DFT-PBEsol run on Pt6PbAl [#123] finished: density of states within about 0.4 eV of the Fermi level = 0.473 states/eV per atom
DFT-PBEsol run on Ti3Ga(100) slab [#59], 9.2 Å film finished: surface energy = 2.06 J/m²
TM run on PtB(100) slab [#139], 7.6 Å film finished: density of states within about 0.2 eV of the Fermi level = 0.462 states/eV per atom
r²SCAN+rVV10 run on La3AlO [#63] finished: density of states within about 0.4 eV of the Fermi level = 0.814 states/eV per atom
optPBE-vdW run on Pd2Au2Bi, (100) film, about 14 Å thick (on the ordered crystal's own axes), with Ag for the outermost Au finished: density of states within about 0.2 eV of the Fermi level = 0.496 states/eV per atom
r²SCAN+SOC run on W3MoRu12 [Pmm2], neutral Ru vacancy (site 2 of 8), 32-atom cell finished: density of states within about 0.4 eV of the Fermi level = 0.948 states/eV per atom
DFT (r2SCAN) run on beta-Ba2TiO4, barium-site lutetium (8-fold site), 1 in 8 finished: net spin moment of the cell = 1 μB, largest spin moment on one atom = 0.322 μB
DFT-PBEsol run on FePd5(010) slab [#65], 5.7 Å film finished: net moment = 0.83 μB per atom
DFT (r2SCAN) run on SrMg3La2(110) slab [#123], 11.3 Å film finished: mean distance to the nearest neighbour = 3.380 Å, distance between the film's outermost nuclei = 9.186 Å, shortest distance between two atoms = 3.305 Å
DFT (r2SCAN) run on Zr2NiGeSi [#12] finished: density of states within about 0.4 eV of the Fermi level = 0.510 states/eV per atom, shear modulus (Hill average) = 72.42 GPa, Young's modulus (Hill average) = 188.3 GPa, Poisson's ratio (Hill average) = 0.300, longitudinal speed of sound in a polycrystal = 6.048 km/s, transverse speed of sound in a polycrystal = 3.233 km/s
DFT (r2SCAN) run on EuCuSb [#194], neutral antimony self-interstitial, 24-atom cell (remark: doubtful: the average over energy may be far from the value at the Fermi level itself, and can even change the other way) finished: density of states within about 0.4 eV of the Fermi level = 2.129 states/eV per atom, spin polarisation near the Fermi level = 94.20 %
PET-OMAD-S (machine-learned potential) run on Ti8C2N3 [#12] finished: bulk modulus = 179 GPa
DFT-PBEsol run on Au2AgZn, (110) film, about 10 Å thick, with Cd for the outermost Ag finished: mean distance to the nearest neighbour = 2.703 Å, height between the outermost atoms = 8.810 Å, distance from a replaced site to the nearest atom of the rest of the film = 2.942 Å
TASK run on MgC2 [#136], magnesium-site beryllium, 12.5% Be (remark: doubtful: the cell's symmetry or starting geometry may have kept it from a lower structure) finished: calculated widest gap near the Fermi level = 3.207 eV, calculated gap between filled and empty levels = 3.207 eV
N12-SX run on YScIn2N4(100) slab [#119], 7.1 Å film finished: calculated smallest direct gap = 2.054 eV
vdW-DF2 run on NbIr, (101) film, about 9 Å thick, with Ta for the outermost Nb finished: work function = 4.42 eV